Calculated properties

Formula, Case, Functional, Remark, Result
the reaction CH2NH2* → CH2NH* + H* on Ru(10-15), -, optB88-vdW//rev-vdW-DF2, the same calculation in rev-vdW-DF2 missed its lab check, barrier height from the adsorbed reactant to the transition state 1.12 eV
reaction Mo((CH3)3CN)2(N(CH3)2)2* → Mo((CH3)3CN)2(N(CH3)2)* + N(CH3)2* on Mo(110) precovered with 4.6 O per nm², surface cell area 1.75 nm², rev-vdW-DF2, this method missed its lab check on clean surfaces' barriers, "barrier height from the adsorbed reactant to the transition state 0.60 eV; transition-state energy referenced to the vapor-phase reactant -3.49 eV; change in transition-state energy from the clean surface, with both energies relative to the gas 0.48 eV"
SiCl₃CH₃(ads) → CH₃(ads) + SiCl₃(ads) on Ir(111), -, r²SCAN+rVV10//rev-vdW-DF2, "the same calculation in rev-vdW-DF2 missed its lab check; only an estimate, as no saddle converged", barrier height from the adsorbed reactant to the transition state 0.58 eV; transition-state energy referenced to the vapor-phase reactant -0.12 eV
"H-transfer step from adsorbed CH₃CHCH to the Rh(111) surface, CH₃CHCH* → CH₃CCH* + H*", -, rev-vdW-DF2, this method missed its lab check, barrier height from the adsorbed reactant to the transition state 0.23 eV